Calculations on dissociative ionization of gaseous CoCl(OH) by electron impact to give CoCl + OH⁺ + 2 e⁻ with CCSD(T)//ωB97X-D3(BJ) (remark: not checked against measurements; spin-contaminated) yield a thermodynamic threshold energy at 0 K of 17.33 eV. With CCSD(T)//ωB97X-D3(BJ), we obtain for the gas-phase ion-pair formation e⁻ + SnMeF → SnMe⁺ + F⁻ + e⁻ (remark: not checked against measurements) a thermodynamic threshold energy at 0 K of 8.54 eV. Calculations on the YCl2⁺ + Br + 2e⁻ channel in electron ionization of gaseous YCl2Br with B2GP-PLYP-D3(BJ)//ωB97X-D3(BJ) (remark: not checked against measurements) yield a thermodynamic threshold energy at 0 K of 11.24 eV. Calculations on the gas-phase dipolar dissociation e⁻ + HfF3(NH3) → HfF3⁻ + NH3⁺ + e⁻ with r²SCAN-D4//ωB97X-D3(BJ) (remark: not checked against measurements) yield a thermodynamic threshold energy at 0 K of 9.82 eV. Calculations on the formation of the GeBr2⁺/H⁻ ion pair in electron collisions with free GeHBr2 molecules with ωB97M-V//ωB97X-D3(BJ) (remark: not checked against measurements) yield a thermodynamic threshold energy at 0 K of 10.19 eV. With r²SCAN-D4//ωB97X-D3(BJ), we obtain for the gas-phase dissociative electron attachment e⁻ + H2NO → HNO + H⁻ (remark: not checked against measurements) a thermodynamic threshold energy at 0 K of 2.28 eV. Calculations on the gas-phase ion-pair formation e⁻ + BH2(tBu) → BH(tBu)⁺ (rearranged) + H⁻ + e⁻ with r²SCAN-D4//ωB97X-D3(BJ) (remark: not checked against measurements) yield a thermodynamic threshold energy at 0 K of 9.30 eV. With ωB97M-V//ωB97X-D3(BJ), we obtain for the gas-phase dissociative electron attachment e⁻ + SbPhCl2 → SbPhCl + Cl⁻ (remark: not checked against measurements) a thermodynamic threshold energy at 0 K of -0.22 eV.